First-principles data

* FrW2O6 (space group I41/amd): r2SCAN+U W spin moment magnitude (with SOC) 0.23 μB, net spin magnetic moment including spin–orbit interaction 0.87 μB per formula unit
* Ra₄AcMn₃O₁₂ (space group R3̄m): r2SCAN+U Mn spin moment magnitude (with SOC) 2.49 μB, net spin magnetic moment including spin–orbit interaction 8.02 μB per formula unit
* Tl₂NpF₆ (space group Cmcm): r2SCAN meta-GGA Np spin moment magnitude (with SOC) 2.43 μB
* NpAuGa (space group P6₃/mmc): r2SCAN meta-GGA Np spin moment magnitude (with SOC) 3.65 μB
* PbOs(PO₄)₂ (space group C2/m): r2SCAN meta-GGA Os spin moment magnitude (with SOC) 0.91 μB
* Co₈Au (space group I4/mmm): r2SCAN meta-GGA Co spin moment magnitude (with SOC) 1.92 μB, net spin magnetic moment including spin–orbit interaction 14.39 μB per formula unit
* Li₃Ce₂US₆ (space group C2/m): r2SCAN meta-GGA Ce spin moment magnitude (with SOC) 1.00 μB, U spin moment magnitude (with SOC) 2.33 μB
* CuAlTeO6 (space group P42nm): r2SCAN meta-GGA Cu spin moment magnitude (with SOC) 1.05 μB
* Ag(IO₃)₂ (space group P2₁): r2SCAN meta-GGA Ag spin moment magnitude (with SOC) 0.47 μB
* Ti₂Sn (space group Pnma): r2SCAN meta-GGA Ti spin moment magnitude (with SOC) 0.63 μB
* Cs3Tl2NpCl9 (space group P-3m1): r2SCAN+rVV10 Np spin moment magnitude (with SOC) 2.74 μB
* ScHf₂Zn₉ (space group R3̄m): r2SCAN meta-GGA Sc spin moment magnitude (with SOC) 0.17 μB, Hf spin moment magnitude (with SOC) 0.40 μB, net spin magnetic moment including spin–orbit interaction 1.70 μB per formula unit
* Tl₃NpPu₂Te₆ (space group C2/m): r2SCAN+rVV10 Np spin moment magnitude (with SOC) 3.68 μB, Pu spin moment magnitude (with SOC) 4.80 μB
* TlGdI₄ (space group P1̄): r2SCAN+rVV10 Gd spin moment magnitude (with SOC) 6.99 μB, net spin magnetic moment including spin–orbit interaction 6.98 μB per formula unit
* Fr₃CuF₆ (space group P1̄): r2SCAN meta-GGA Cu spin moment magnitude (with SOC) 1.20 μB
* Hf3Co2Pd (space group P4/mmm): r2SCAN meta-GGA Hf spin moment magnitude (with SOC) 0.12 μB, Co spin moment magnitude (with SOC) 1.49 μB
* MnCu₄Au (space group Cmmm): r2SCAN meta-GGA Mn spin moment magnitude (with SOC) 4.06 μB
* K₂Li₂USe₄ (space group C2/m): r2SCAN+rVV10 U spin moment magnitude (with SOC) 1.85 μB, net spin magnetic moment including spin–orbit interaction 1.88 μB per formula unit
* FrRu₂O₈ (space group R3̄m): r2SCAN meta-GGA Ru spin moment magnitude (with SOC) 0.20 μB, net spin magnetic moment including spin–orbit interaction 1.00 μB per formula unit
* Pb2PaCl8 (space group C2/m): r2SCAN+rVV10 Pa spin moment magnitude (with SOC) 0.85 μB, net spin magnetic moment including spin–orbit interaction 0.93 μB per formula unit
* NaCrPu₂N₄ (space group Cmcm): r2SCAN meta-GGA Cr spin moment magnitude (with SOC) 1.87 μB, Pu spin moment magnitude (with SOC) 3.69 μB, N spin moment magnitude (with SOC) 0.20 μB, net spin magnetic moment including spin–orbit interaction 10.67 μB per formula unit
* CsK2PuF6 (space group R3): r2SCAN+U Pu spin moment magnitude (with SOC) 4.22 μB, net spin magnetic moment including spin–orbit interaction 4.86 μB per formula unit
* Cs2TlCrI6 (space group Fm-3m): r2SCAN+U+rVV10 Cr spin moment magnitude (with SOC) 3.30 μB
* Tl₅NpS₄ (space group C2/m): r2SCAN+rVV10 Np spin moment magnitude (with SOC) 3.35 μB, net spin magnetic moment including spin–orbit interaction 3.65 μB per formula unit
* Na3TlNp2Te6 (space group C2/m): r2SCAN+rVV10 Np spin moment magnitude (with SOC) 3.13 μB
* SrCu(TeO₃)₂ (space group C2/c): r2SCAN+U Cu spin moment magnitude (with SOC) 0.67 μB
* TlIn₂NpBr₆ (space group R3): r2SCAN+U Np spin moment magnitude (with SOC) 3.64 μB, net spin magnetic moment including spin–orbit interaction 3.88 μB per formula unit
* MgRuTeO6 (space group P42nm): r2SCAN meta-GGA Ru spin moment magnitude (with SOC) 1.14 μB
* ThPa₂O₆ (space group P3̄m1): r2SCAN meta-GGA Pa spin moment magnitude (with SOC) 0.48 μB, net spin magnetic moment including spin–orbit interaction 1.45 μB per formula unit
* CsAgUS₃ (space group Cmcm): r2SCAN+rVV10 U spin moment magnitude (with SOC) 1.80 μB, net spin magnetic moment including spin–orbit interaction 1.88 μB per formula unit
* Sc2CoIr (space group Fm-3m): r2SCAN meta-GGA Co spin moment magnitude (with SOC) 1.34 μB
* Li₂USeS₂ (space group C2/m): r2SCAN meta-GGA U spin moment magnitude (with SOC) 1.79 μB, net spin magnetic moment including spin–orbit interaction 1.88 μB per formula unit